The F_O-F_O associate in alpha-quartz SiO2 (P3221, #154) (charge -1, spin 1/2, about C1 symmetry, nucleus: Si with 1 F at 1.65 Å, 2 O at 1.70 Å and 1 Si at 2.35 Å, part of the defect and with the most spin) was studied in r2SCAN on HSE06 geometries (remark: this charge is never the stable one), where its net unpaired spin inside the atomic Voronoi polyhedron equals 0.433 electrons. Within DD-PBE0 on HSE06 geometries, Mo on Si's site in diamond cubic Si (Fd-3m) (charge -1, spin 1/2, about D2d symmetry, nucleus: Si with 4 Si at 2.35 to 2.36 Å, 5.94 Å from the atom with the most spin, mean of 4 alike) is found to have a net unpaired spin inside the atomic Voronoi polyhedron of 0.003 electrons. Within DD-PBE0 on HSE06 geometries, the F_i-Al_Hf associate in m-HfO2 (charge -1, spin 1/2, about C1 symmetry, nucleus: Hf with 7 O at 2.06 to 2.36 Å and 1 F at 2.20 Å, 2.24 Å from the atom with the most spin) (remark: this charge is never the stable one) is found to have a net unpaired spin inside the atomic Voronoi polyhedron of -0.002 electrons. The Va_O-Va_O associate in cubic Y2O3 (charge -1, spin 1/2, about C2 symmetry, nucleus: Y with 6 O at 2.24 to 2.38 Å, 3.95 Å from the atom with the most spin, mean of 2 alike) was studied in r2SCAN on HSE06 geometries, where its net unpaired spin inside the atomic Voronoi polyhedron equals 0.052 electrons. The H_i-P_Si associate in sinoite (Si2N2O) (charge -1, spin 1/2, about C1 symmetry, nucleus: P with 1 O at 1.63 Å and 1 N at 1.76 Å, part of the defect and with the most spin) was studied in DD-PBE0 on HSE06 geometries (remark: this charge is never the stable one), where its net unpaired spin inside the atomic Voronoi polyhedron equals 0.683 electrons. A Fe_Si center in 4H-SiC (P63mc, #186) (4H polytype, charge 0, spin 2, on the hexagonal site of Si, about Cs symmetry, nucleus: Si with 4 C at 1.87 to 1.89 Å, 3.1 Å from the atom with the most spin, mean of 4 alike) was studied in PBEsol on HSE06 geometries, where its net unpaired spin inside the atomic Voronoi polyhedron equals 0.027 electrons. The C_N-C_N associate in β-Si3N4 (charge -1, spin 1/2, on the N site with 3 Si at a mean 1.73 Å and the N site with 3 Si at a mean 1.73 Å, about C3h symmetry, nucleus: Si with 3 N at 1.74 to 1.76 Å and 1 C at 1.78 Å, 1.78 Å from the atom with the most spin, mean of 6 alike) was studied in r2SCAN on HSE06 geometries (remark: this charge is never the stable one), where its net unpaired spin inside the atomic Voronoi polyhedron equals 0.012 electrons. Within r2SCAN on HSE06 geometries, a F_C center in C (Fd-3m, #227) (charge -1, spin 1, about C3v symmetry, nucleus: C with 4 C at 1.53 to 1.55 Å, 2.34 Å from the atom with the most spin, mean of 6 alike) is found to have a net unpaired spin inside the atomic Voronoi polyhedron of 0.025 electrons. A Mg_Sn center in tetragonal rutile SnO2 (charge +1, spin 3/2, about Cs symmetry, nucleus: Sn with 6 O at 2.00 to 2.18 Å, 2.18 Å from the atom with the most spin, mean of 2 alike) was studied in HSE06 (remark: a lower, rearranged state exists; the ground state is unsure), where its net unpaired spin inside the atomic Voronoi polyhedron equals -0.006 electrons, its integrated s spin density inside the atomic PAW sphere equals -0.003 electrons, its p-projected spin magnetization within the atom's PAW sphere equals -0.007 electrons, its d-orbital spin population in the atom's PAW sphere equals -0.003 electrons and its f-projected spin magnetization within the atom's PAW sphere equals 0.001 electrons. Within PBEsol on HSE06 geometries, a Cu_Si center in zinc-blende Si0.5Ge0.5 (an ordered alloy, charge -2, spin 1/2, about Cs symmetry, nucleus: Si with 4 Ge at 2.41 Å, 2.41 Å from the atom with the most spin, mean of 2 alike) is found to have a net unpaired spin inside the atomic Voronoi polyhedron of 0.031 electrons. Within r2SCAN on HSE06 geometries, the H_i-Fe_Ga associate in wurtzite GaN (P63mc, #186) (charge +1, spin 5/2, about C3v symmetry, nucleus: Fe with 4 N at 1.91 to 2.21 Å, 1 H at 2.04 Å and 3 Ga at 2.65 Å, part of the defect and with the most spin) is found to have a net unpaired spin inside the atomic Voronoi polyhedron of 3.835 electrons. A Va_O center in zircon-type ZrSiO4 (charge -1, spin 1/2, about Cs symmetry, nucleus: Si with 3 O at 1.68 to 1.69 Å, 3.25 Å from the atom with the most spin) was studied in r2SCAN on HSE06 geometries, where its net unpaired spin inside the atomic Voronoi polyhedron equals 0.037 electrons.